| crystal | symmetry | system | theory | result |
|---|---|---|---|---|
| HgGa4As4Se | R3m | temperature: 300 | HSE06 | lattice thermal conductivity in its best direction at 300 K by the Boltzmann equation in HSE06 7.46 W/(m K); mean lattice thermal conductivity with one isotope of each element at 300 K by the Boltzmann equation in HSE06 5.83 W/(m K); share of the heat-carrying phonons' scattering that is by four-phonon collisions at 300 K by the Boltzmann equation in HSE06 17.4 %; free path beyond which half of the heat is carried at 300 K by the Boltzmann equation in HSE06 28.6 nm; lattice thermal conductivity along a at 300 K by the Boltzmann equation in HSE06 7.46 W/(m K); lattice thermal conductivity along b at 300 K by the Boltzmann equation in HSE06 7.46 W/(m K) |
| SrMn4O8 | C2/m | - | r²SCAN | free path beyond which half of the heat is carried at 300 K by the Boltzmann equation in r2SCAN 24.2 nm; share of the heat-carrying phonons' scattering that is by four-phonon collisions at 300 K by the Boltzmann equation in r2SCAN 7.5 % |
| La3Pd2In3 | P-62m | (10-10) facet | r²SCAN | work function 3.44 eV |
| RaTi6O13 | P-1 | - | r2SCANh | calculated band gap 4.00 eV |